Calculated properties

| Compound | Symmetry | System | Method | Remark | Result |
|---|---|---|---|---|---|
| tetragonal (P42/nmc) HfO2 | - | clamped to the polar phase's (001) plane at -1% biaxial strain, in its own lowest orientation | HSE06 on r2SCAN+rVV10 geometries | not checked against measurements | highest occupied state relative to that of the polar Pca2_1 film (anion alignment) -0.14 eV; ΔE_CBM vs polar Pca21 film (anion alignment) 0.04 eV |
| single arsenic atom substituted into the copper lattice 3.7 Å beneath the (110) face | - | - | rev-vdW-DF2 | - | As height above the topmost atoms of the clean surface -3.71 Å; As offset from the lattice site 0.03 Å; As–Cu nearest-neighbour distance 2.57 Å; q_Bader(As) -0.23 e; maximum host-atom displacement Δr_max 0.14 Å |
| SiMe3(OMe) adsorbed on Mo(110), with half a layer of O in threefold hollows (2×1) | - | coverage 0.89 × 10¹⁴ cm⁻², molecular state | rev-vdW-DF2 | not checked against measurements; at best metastable, as a reacted form is lower in r2SCAN+rVV10 | adsorption energy, negative when adsorption is favourable -0.77 eV |
| 4H-silicon carbide | P63mc, #186 | B_C–B_C complex, 4H polytype, charge +1, spin 1/2, on the quasi-cubic site of C and the quasi-cubic site of C, about C1 symmetry, nucleus: Si with 3 C at 1.88 to 1.89 Å and 1 B at 1.97 Å, 1.97 Å from the atom with the most spin | PBEsol on HSE06 geometries | probably depends on the cell's size; the isotropic part lacks core polarization | Si-29 contact hyperfine constant 4.32 MHz; ²⁹Si anisotropic hyperfine parameter b (with A∥ = a + 2b) -4.35 MHz |
| Ru(0001) slab with an ordered (2×2) overlayer of O adatoms in threefold hcp positions (¼ monolayer) | - | C atom (in C2H6Al; bonded to 3 H and Al, and to Ru of the surface) of reacted AlMe3 (split into C2H6Al (on O and Ru) and CH3 (on Ru)), adsorbed at a surface density of 0.99 × 10¹⁴ per cm² | r2SCAN+rVV10 | other products may be lower | minimum C–H bond length 1.10 Å; longest C–H bond 1.11 Å; C–Al bond length 1.99 Å; length of the C-Ru bond to the substrate 2.52 Å; height along the surface normal, measured from the adsorbate-free slab's topmost heavy atom 1.4 Å |
| aqueous conversion of [Bi(NH3)6(H2O)2]³⁺ (dodecahedral, singlet) to [Bi(NH3)6]³⁺ (octahedral, singlet) | - | water gained or lost referenced to the liquid | ωB97M-V/SMD//B3LYP-D4 with 12 explicit outer waters and a learned potential's vibrations | not checked against measurements; unsure by about 10 kJ/mol | change in standard Gibbs free energy at 25 °C 34.0 kJ/mol |
| adsorbate-free α-Al2O3(0001) | - | reaction Al(acnac)* + Hacnac(g) → Al(acnac)2* + H* (on O) (acnac = 4-iminopent-2-en-2-olate) at a top Al atom (originally bonded to 3 O), 1.37 nm² surface cell | RPBE//r2SCAN+rVV10 | not checked against measurements; a state may be metastable; crowded by its periodic images | reaction energy of the ligand's uptake -1.14 eV |
| dissociation of adsorbed SiI3OCH3 into adsorbed CH3O and SiI3 on the Si-terminated TaSi2(10-12) surface | - | - | harmonic transition-state theory on RPBE//rev-vdW-DF2 | the path may rise further; only an estimate, as no saddle converged; further bonds break past the saddle | log10 of the reverse rate constant in s⁻¹ at 300 °C, per site at unit coverages -0.2; common logarithm of the reaction probability per molecule striking the surface from the gas at 300 °C -15.0 |
| substitutional F at the O site in amorphous InGaZnO4 quenched at 270 K/ps | - | nearest neighbors of the original O atom: Ga (1.88 Å), In (2.18 Å), Ga (2.22 Å), In (2.30 Å) | r²SCAN | a learned potential made the glass; not checked against measurements; one site in one model; may include the glass's own relaxation; in a larger cell the conduction band may take its electrons; includes a lasting rearrangement of the glass | (+1/-1) transition level below the conduction band -0.48 eV |
| dissociative (e,2e) ionization of gas-phase AlCl(PH3) to PH3⁺ and neutral AlCl | - | - | PBE0-D3(BJ)//ωB97X-D3(BJ) | not checked against measurements | reaction threshold energy from thermochemistry at 0 K 9.89 eV |
| disilicon dinitride oxide | Cmc21, #36 | B_Si–F_O complex, charge 0, atom: F with 1 Si at 1.61 Å, part of the defect | HSE06 ΔSCF on r2SCAN geometries | such values missed their lab check, which had only other elements | F 1s core-level binding energy shift relative to substitutional F on the O site in charge state +1 -2.87 eV |
| gas-phase negative ion formation via e⁻ + IrClBr3 → IrBr3⁻ + Cl | - | - | r2SCAN-D4//ωB97X-D3(BJ) | not checked against measurements; a ground state's spin is unsure | reaction threshold energy from thermochemistry at 0 K -0.61 eV |
| amorphous In-Ga-Zn oxide (In:Ga:Zn = 2:1:3) | - | In atom (neighbours O at 2.15, 2.15, 2.21 and 2.28 Å; H at 1.75 Å; nearest metal Zn at 2.87 Å; 1.75 Å from the defect) at interstitial H (charge -1; as H on metal; nearest metals In at 1.8 Å, In at 2.5 Å, In at 2.9 Å, In at 3.2 Å and Zn at 3.3 Å) | LAK ΔSCF on r2SCAN geometries | not checked against measurements; a learned potential made the glass; usually not the lowest form at this charge; without the cell's charged background, about 0.2 eV higher per unit of positive charge | ΔBE(In 3d) relative to the In mean in the defect-free film -0.10 eV |
| CoI2 adspecies on the Si termination of CoSi2(111) | - | - | rev-vdW-DF2 | - | ΔE_ZPE upon adsorption 0.03 eV; sum of net atomic Bader charges over the adsorbate -0.57 e; ΔWF on adsorption, 1.12 nm² per adsorbate -0.18 eV; highest harmonic vibrational frequency of the adsorbate 250 cm^-1 |
| elementary step Rh(CH3)(PF3)2* + * → Rh(PF3)2* + CH3* on Rh(111) | - | - | optB88-vdW//rev-vdW-DF2 | the same calculation in rev-vdW-DF2 missed its lab check; DFT didn't follow the whole path | intrinsic activation energy of the surface step, from the adsorbed reactant 0.23 eV |
| the reaction RuCl2(CO)3* + Al* → RuCl(CO)3* + AlCl* on Al-terminated RuAl(100) | - | - | harmonic transition-state theory on r2SCAN+rVV10//rev-vdW-DF2 | the same calculation in rev-vdW-DF2 missed its lab check on barriers; a lower minimum lies just before the saddle | log10(kf/s⁻¹) at 200 °C, per site at unit coverages 13.0; log10(kf/s⁻¹) at 300 °C, per site at unit coverages 13.1; log10(kf/s⁻¹) at 400 °C, per site at unit coverages 13.0 |